HSE06-D3(BJ)//r²SCAN+rVV10 with a CCSD(T) cluster correction gives the etch step (*Si)3SiH + Br(g) → (*Si)3Si• + HBr(g) (Br• taking H) on Si(111) surface with each topmost Si atom bonded to one H atom (simulation cell of 1.15 nm²) (remark: this method missed its lab check on barriers; a barrierless path may exist; semilocal DFT tends to lower or remove radicals' barriers; the product is barely a minimum; the saddle may be that of another motion) a reverse barrier (from the adsorbed products) of 0.01 eV and an overall barrier (largest rise from any state to a later one, desorption included) of 0.12 eV.
HSE06-D3(BJ)//r²SCAN+rVV10 gives the ligand transfer F* + AlCl(CH3)2 → CH3* + AlFCl(CH3), which hands CH3 to a top Sc atom (originally bonded to 5 F; already with 2 CH3 in place of as many F) on ScF3(100) (5-fold-coordinated site) (surface area of 1.62 nm² per cell) (remark: r2SCAN+rVV10 missed its lab check on barriers; a lower path may exist; other bonds change too) a reverse barrier (from the adsorbed products) of 0.09 eV.
HSE06-D3(BJ)//r²SCAN+rVV10 with a ωB97M-V cluster correction gives the reaction O-Zr(NMe2)3* + N2H4 → O-Zr(NMe2)2(NHNH2)* + HNMe2 (co-reactant's ligand exchange; following O-H* + Zr(NMe2)4 → O-Zr(NMe2)3* + HNMe2; the grafted Zr is bonded to one O and one OH of the surface) on hydroxylated α-cristobalite SiO2(101) (single silanols, 4.9 OH/nm²) (in-plane supercell area of 1.63 nm²) (remark: r2SCAN+rVV10 missed its lab check on barriers; a barrierless path may exist; other bonds change too; the starting surface has a lower form) a reverse barrier (from the adsorbed products) of 0.91 eV.
r²SCAN+rVV10 gives a Ge dangling bond back-bonded to three Ge atoms near the HfO2/Ge(001) interface (0.7 Å into the Ge from interface 2, the lower (001) face of Ge against HfO2, total charge 0, reaction: among the atoms of Ge• + HCl, a step that breaks Ge-Ge, Hf-O and O-H and forms Ge-H and Hf-Cl) (remark: one path at one site in one model; a more direct path may be much lower; the end is hardly a minimum; the climb out of an intermediate well exceeds this barrier; more than one step, with one saddle converged; the products have a lower arrangement; not checked against measurements) a reverse barrier of 0.00 eV.
rev-vdW-DF2//r²SCAN+rVV10 gives the etch step (*Ge)3GeBr + HF(g) → (*Ge)2GeBrF + *GeH (HF breaking the Ge-Ge back bond) on Ge(111) surface with each topmost Ge atom bonded to one Br atom (simulation cell of 1.25 nm²) (remark: r2SCAN+rVV10 missed its lab check on barriers; a higher saddle may lie on the way; other bonds change too; the product probably lies well above its usual form) a reverse barrier of 0.80 eV.
HSE06 predicts that an O vacancy near the interface of Al-doped HfO2/SiO2 on Si(001) (0.8 Å into the amorphous SiO2 from interface 2, the first interface of SiO2 with HfO2, total charge 0, reaction: Si-Si + H2 → Si-H + H-Si) (remark: one path at one site in one model; an end point may not be fully relaxed; may include a change elsewhere in the stack; more than one step, with one saddle converged; the path dips below its end; not checked against measurements) has a reverse barrier of 2.83 eV.
RPBE//r²SCAN+rVV10 predicts that the ligand transfer Cl* + Ga(CH3)3 → CH3* + GaCl(CH3)2, which hands CH3 to a top Hf atom (originally bonded to 4 O and 3 Cl) on chlorinated monoclinic HfO2(-111) surface at a Cl coverage of 9.2 nm⁻² (surface area of 1.31 nm² per cell) (remark: r2SCAN+rVV10 missed its lab check on barriers; a far lower form of the product probably exists; a lower path may exist; includes the strain of a crowded layer; the saddle may be that of another motion) has a reverse barrier (from the adsorbed products) of 1.51 eV.
HSE06 gives the oxygen vacancy (V_O) close to the interface of ZnO(11-20) with amorphous Al2O3 (5.5 Å into the ZnO from interface 1, total charge +2, reaction: H in the O vacancy + H on a nearby anion → the vacancy + H2) (remark: one path at one site in one model; not checked against measurements) a reverse barrier of 0.40 eV.
HISS predicts that a regular Al-Sn bond near the interface of amorphous Al2O3 on SnO(001) (0.7 Å into the SnO from interface 1, total charge 0, reaction: Al-Sn + HF → Al-F + H-Sn) (remark: one path at one site in one model; may include a change elsewhere in the stack; more than one step, with one saddle converged; the end differs between HSE06 and r2SCAN; not checked against measurements) has a reverse barrier of 2.07 eV.
r²SCAN+rVV10 gives the etch step (*N)2SiF2 + HCl(g) → (*N)SiClF2 + *NH (HCl breaking the Si-N back bond; once the site has reacted with 1 HF) on amorphous Si3N4 with 4.3 NH2 and 4.3 NH per nm² (at the Si that starts bonded to F at 1.59, F at 1.60, N at 1.71 and N at 1.73 Å, whose 1.71 Å bond breaks, 1.16 nm² cell) (remark: this method missed its lab check on barriers; a higher saddle may lie on the way; its edge-sharing tetrahedra may be unusually reactive; one patch of a glass that a learned potential made; one site of one small amorphous model; the saddle covers only a later part of the step; the saddle covers only part of the step; the saddle may be that of another motion; the surface is metastable, as it has a lower form) a reverse barrier of 0.90 eV.
HSE06 predicts that a C₃-back-bonded Si dangling bond near the polar-face interfaces of nitrided SiO2 with 4H-SiC (0.7 Å into the 4H-SiC from interface 1, the Si face, (0001), of 4H-SiC against nitrided SiO2, total charge 0, reaction: Si-H + HF → Si-F + H2) (remark: one path at one site in one model; the products have a lower arrangement; not checked against measurements) has a reverse barrier of 2.61 eV and a reaction energy (final less initial state) of -0.85 eV.
rev-vdW-DF2//r²SCAN+rVV10 gives the reaction SbH3(g) → SbH2* + H* (dissociative adsorption; SbH2 goes to the Sn atom and H to the Ge atom) at the two atoms of one dimer (bare Ge and bare Sn) on otherwise H-covered Ge(001)-2×1 (2.56 nm² cell) (remark: r2SCAN+rVV10 missed its lab check on barriers; one fragment hasn't reached its own site; other bonds change too) a reverse barrier of 1.06 eV.
RPBE gives a near-interface O dangling bond back-bonded to two Hf for amorphous HfO2 on monolayer MoS2 (1.2 Å into the amorphous HfO2 from interface 1, total charge 0, reaction: O-H → bare O + H on a nearby anion) (remark: one path at one site in one model; the products have a lower arrangement; not checked against measurements) a reverse barrier of 0.30 eV and a reaction energy (final less initial state) of 0.44 eV.
rev-vdW-DF2//r²SCAN+rVV10 predicts that the etch step *In + *OH + HCl(g) → *In-Cl + H2O(g) (HCl turning OH into H2O, with its Cl going to In; once the site has reacted with 1 HCl) on bare amorphous InGaZnO4 (1.16 nm² cell) (remark: not checked against measurements; one patch of a glass that a learned potential made; other bonds change too; the path doesn't form the gaseous product; the reference surface relaxed to a lower form) has a reverse barrier (from the adsorbed products) of 1.10 eV.
HSE06 gives a •Si≡SiO2 dangling-bond center close to the interface between SiO2 and (110)-oriented Si0.75Ge0.25 biaxially strained to Si (1.4 Å into the amorphous SiO2 from interface 1, total charge 0, reaction: Si-F + H2O → Si-OH + HF) (remark: one path at one site in one model; an end point may not be fully relaxed; not checked against measurements) a reverse barrier of 0.98 eV.
RPBE//r²SCAN+rVV10 gives the etch step *GaF + F2(g) → *GaF-F + F (on 1 As), where F is shared with Ga (F2 splitting its F-F bond; once the site has reacted with 1 F2) on bare GaAs(110) (1.35 nm² cell) (remark: not checked against measurements; a barrierless path may exist; a higher saddle may lie on the way; a lower path may exist; the molecule first splits at other atoms; the saddle covers only a later part of the step; the saddle covers only part of the step) a reverse barrier of -0.01 eV.